Simulation summary

Compound, Case, Theory, Excess energy per unit surface area vs. the bulk and free H2 molecules [J m⁻²]
germanium (Ge), "(110) slab, slab thickness 4.0 Å, H-passivated", PET-OMat-S (machine-learned potential), 0.239